Computed values

At the r2SCAN meta-GGA level, Y4Mg3Ru2 [P2/m, No. 10] shows a hyperbolic spectral bandwidth Δ(ħω) of 0.00 eV and an average interband contribution to Im(ε) in the 800–2500 nm range of 38.
According to r2SCAN meta-GGA, NiPd2Zn5 [I4/mmm] has a hyperbolic spectral bandwidth Δ(ħω) of 0.00 eV and an average interband contribution to Im(ε) in the 800–2500 nm range of 21.
According to r2SCAN+rVV10, BaSrZnGa [R3m] has a hyperbolic spectral bandwidth Δ(ħω) of 0.00 eV and an average interband contribution to Im(ε) in the 800–2500 nm range of 30.
According to r2SCAN meta-GGA, La2Zr3Zn2 [R3m, No. 160] has a hyperbolic spectral bandwidth Δ(ħω) of 0.00 eV and an average interband contribution to Im(ε) in the 800–2500 nm range of 49.
According to r2SCAN meta-GGA, Sr2Ag4In3Sn [P-4m2, No. 115] has a hyperbolic spectral bandwidth Δ(ħω) of 0.00 eV and an average interband contribution to Im(ε) in the 800–2500 nm range of 40.
At the r2SCAN meta-GGA level, Sc5Mg2Hf [I4/mmm, No. 139] shows a hyperbolic spectral bandwidth Δ(ħω) of 0.00 eV and an average interband contribution to Im(ε) in the 800–2500 nm range of 38.
At the r2SCAN meta-GGA level, Cu4AuAl [C2/m, No. 12] shows a hyperbolic spectral bandwidth Δ(ħω) of 0.00 eV and an average interband contribution to Im(ε) in the 800–2500 nm range of 22.
At the r2SCAN meta-GGA level, Sc6Ge2SbSe3 [C2/m] shows a hyperbolic spectral bandwidth Δ(ħω) of 0.00 eV and an average interband contribution to Im(ε) in the 800–2500 nm range of 8.5.